- V_O+2H defect near the interface of Al2O3 on GaAs(001) with an As-terminated surface, 1.8 Å into the amorphous Al2O3 from interface 1, the upper As-terminated (001) face of GaAs against Al2O3: HISS (remark: one site in one model; one charge is only metastable; the passivant doesn't stay bonded at the defect; its depth differs with its charge; the same calculation in HSE06 missed its lab check) +2/0 trap level above the GaAs valence band edge -1.26 eV, +1/0 trap level above the GaAs valence band edge -3.17 eV
- arsenic vacancy near the HfO2/GaAs(110) interface, 7.1 Å into the GaAs from interface 1, the upper (110) face of GaAs against HfO2, at a site bonded to 4 Ga: HISS (remark: one site in one model; the defect moves or rebonds away from this site; the same calculation in HSE06 missed its lab check) -1/-3 trap level above the GaAs valence band edge 1.11 eV